Computed values

Crystal, Functional, Remark, Transition-state energy relative to the separately adsorbed reactants [eV]
reaction between adsorbed CH and one oxygen adatom giving adsorbed OH and a carbon adatom on the (0001) face of ruthenium, r2SCAN+rVV10//rev-vdW-DF2, the same calculation in rev-vdW-DF2 missed its lab check, 2.02
reaction CH3CH2C(O)CHCHCHCH* + O* → CH3CHC(O)CHCHCHCH* + OH* on the Rh(111) surface, RPBE//rev-vdW-DF2, "the barrier may be too low, as DFT didn't follow the whole path", 0.91
TiCl2* + H* → TiCl* + HCl* on γ-TiAl(110) (Al termination), optB88-vdW//rev-vdW-DF2, the same calculation in rev-vdW-DF2 missed its lab check, 2.48
"reaction between surface-bound Ta(NH2)F2 and one hydrogen adatom to give Ta(NH2)F and HF, both adsorbed, on the N-terminated (10-11) face of epsilon-phase TaN", r2SCAN+rVV10//rev-vdW-DF2, the same calculation in rev-vdW-DF2 missed its lab check; freeing the products takes more than this barrier; a reactant or product has no intact minimum, 2.95
cyclo[C(CH2CH2)CHCHCHCH]_ad + O_ad → cyclo[C(CHCH2)CHCHCHCH]_ad + OH_ad on the (110) surface of Mo, optB88-vdW//rev-vdW-DF2, the same calculation in rev-vdW-DF2 missed its lab check, 1.26
the reaction Ni(CH2CHCH2)(Cp)* + H* → Ni(Cp)* + CH3CHCH2* on Ni(111), rev-vdW-DF2, "this method missed its lab check; the path may rise further; a much lower path may exist; only an estimate, as no saddle converged", 1.20
the reaction RhH(PF3)2* + H* → Rh(PF3)2* + H2* on Al/Rh-terminated RhAl(110), optB88-vdW//rev-vdW-DF2, "the same calculation in rev-vdW-DF2 missed its lab check; a much lower path may exist; only an estimate, as no saddle converged", 1.62
reaction CH2C(CH2)O* + O* → CH2C(CH)O* + OH* on the Cu(111) surface, r2SCAN+rVV10//rev-vdW-DF2, the same calculation in rev-vdW-DF2 missed its lab check, 1.29